Simulation summary

Within r2SCAN+rVV10+SOC, AsB4GaP3Sb (space group P1, #1) is found to have an excess enthalpy over a mechanical mixture of I-4 GaB4P4Sb and I-4 GaB4As4Sb of 1.782 meV per atom.